Simulation summary

[r2SCAN+rVV10] orthorhombic S3Sb2, Te replacing S, on the 4c site with 3 Sb neighbours at a mean 2.63 Å: shortest Te–S bond length, q = +2 = 2.50 angstrom, displacement of Te from the lattice site in charge state +2 = 0.55 angstrom, shortest Te–Sb bond length, q = -2 = 2.84 angstrom, displacement of Te from the lattice site in charge state -2 = 0.29 angstrom